First-principles data

Formula & Space group & System & Theory & Remark & Result \\
\hline
adsorbate-free Cu(100) surface & - & ordered monolayer of the thiol C8H18S (R-SH → RS* + ½ H2, R = octyl), areal density 5.26 nm⁻², 2-molecule supercell & rev-vdW-DF2 & this kind of calculation missed its lab check; without the metal adatoms that real thiolates bind; such changes were mostly too negative & work-function modification Δϕ due to the coating -1.75 eV \\
the reaction Rh(acac)(CO)2(g) + 27/4 O2(g) → Rh(s) + 7 CO2(g) + 7/2 H2O(g) & - & acac: acetylacetonate & optB88-vdW//rev-vdW-DF2 & this method missed its lab check, putting depositions too far uphill & E$_{elec}$(products) − E$_{elec}$(reactants) -28.44 eV; reaction free energy at 200 °C with each gas at 1 bar -29.80 eV; reaction free energy at 300 °C with each gas at 1 bar -30.11 eV; reaction free energy at 400 °C with each gas at 1 bar -30.42 eV \\
gas-phase ion-pair formation e⁻ + Rh(allyl)(CO)3 → Rh(CO)3⁻ + allyl⁺ + e⁻ & - & - & B2GP-PLYP-D3(BJ)//ωB97X-D3(BJ) & not checked against measurements & E$_{th}$ (thermochemical, 0 K) 7.92 eV \\
adsorbate-free W(110) surface & - & ordered monolayer of the alcohol C8H18O (R-OH → RO* + ½ H2, R = octyl), areal density 3.54 nm⁻², 1-molecule supercell & r²SCAN+rVV10 on rev-vdW-DF2 geometries & this kind of calculation missed its lab check; such changes were mostly too negative & work-function modification Δϕ due to the coating -2.01 eV \\
amorphous In-Zn oxide (In:Zn = 1:3) & - & O atom (neighbours Zn at 1.90 Å (which has 4 O), Zn at 1.95 Å (3 O), Zn at 2.03 Å (5 O), Zn at 2.06 Å (5 O); 3.19 Å from the defect) at an O vacancy holding one H (charge -1; as H on metal; the missing O was bonded to 1 In and 3 Zn; nearest metals Zn at 1.9 Å, Zn at 2.0 Å, Zn at 2.1 Å, In at 2.1 Å and Zn at 3.0 Å) & HSE06 on r²SCAN geometries & such values missed their lab check; a learned potential made the glass; it may ionize in a larger cell; metals trap two of the electrons, and in HSE06 such forms are almost never as stable as charge +1 & ¹⁷O quadrupolar coupling constant C_Q -2.18 MHz; η$_{Q}$ 0.23 \\
unsupported slab model of β-Ga$_{2}$O$_{3}$(100) built from 6 cation layers of the C2/m crystal & - & hkl for a 12.2 × 3.0 × 5.8 Å cell, 2×1 in-plane cell, +2 HCl per face per 35 Å² & r²SCAN on r²SCAN+rVV10 geometries & not checked against measurements; sensitive to the arrangement of H & magnitude of the vacuum potential step across the slab 0.00 eV \\
PtAl & P2$_{1}$3, No. 198 & chlorine interstitial (Cl$_\text{i}$) & r²SCAN + defect scattering theory & not checked against measurements; only the initial slope, as a whole at.% may add far less; a host atom left its site as it relaxed & dilute-limit defect resistivity per at.% 157 μΩ cm per at.% \\
copper disulfide & Pa-3, No. 205 & crystal structure from r2SCAN & HSE06 + Boltzmann transport with a constant mean free path & the same calculation in r2SCAN missed its lab check & 295 K Hall concentration (unsigned, from the mean Hall coefficient) 3.21 ×10²² cm⁻³; Hall mobility μ$_{H}$ at 295 K per nanometer of mean free path 1.51 cm²/(V s) \\